First-principles data

TaPt3S4Se4 (P3m1), neutral Se vacancy (site 4 of 4), 36-atom cell / rVV10 / electronic density of states near the Fermi level (within about 0.4 eV): 0.356 states/eV per atom
SrLa2Ag (P4mm), neutral La vacancy (next to 4 Ag, 8 La and 1 Sr), 32-atom cell / WC / electronic density of states near the Fermi level (within about 0.4 eV): 1.242 states/eV per atom
Ca2Rh3Zn (R-3m), neutral V_{Ca} defect, 24-atom supercell / HSE12s / electronic density of states near the Fermi level (within about 0.4 eV): 0.464 states/eV per atom
Pd5InGe (P4/mmm), Ag_{Pd} defect (12-fold site), 1 of 20 replaced / DFT (r2SCAN) / electronic density of states near the Fermi level (within about 0.4 eV): 0.272 states/eV per atom
MgSbAs (Cmc21) / DFT (r2SCAN) / electronic density of states near the Fermi level (within about 0.4 eV): 0.134 states/eV per atom / MgSb2–MgAs2 mixing energy (Cmce endmembers as reference): 15.95 meV per atom
ordered Ti5Ge1.5Si1.5 (P-62m), Ni_{Si} defect, 1 of 6 replaced / hybrid DFT (HSE06) / electronic density of states near the Fermi level (within about 0.4 eV): 0.459 states/eV per atom
Hf6CoP2 (P31m), Nb_{Hf} defect (14-fold site), 1 of 18 replaced / DFT-PBEsol / electronic density of states near the Fermi level (within about 0.4 eV): 0.702 states/eV per atom
Sc2ZnAl2 (P4/mbm), Ga_{Al} defect, 1 of 16 replaced / DFT (r2SCAN) / electronic density of states near the Fermi level (within about 0.4 eV): 0.472 states/eV per atom
rock-salt ZrN (Fm-3m), Ag substituting for Zr, 1 in 27 / rev-vdW-DF2 / electronic density of states near the Fermi level (within about 0.4 eV): 0.291 states/eV per atom
Ti10ZnSb5 (C2), neutral V_{Sb} defect (next to 10 Ti), 32-atom supercell / DFT-PBEsol (remark: doubtful: the average over energy may be far from the value at the Fermi level itself, and can even change the other way) / electronic density of states near the Fermi level (within about 0.4 eV): 1.024 states/eV per atom
ScRuGa3 (Pm-3m), Sn substituting for Ga (14-fold site), 1 in 18 / DFT-PBEsol / electronic density of states near the Fermi level (within about 0.4 eV): 0.352 states/eV per atom
YHf2Zr3N6 (C2/m) / r2SCAN+D3(BJ) / electronic density of states near the Fermi level (within about 0.4 eV): 0.289 states/eV per atom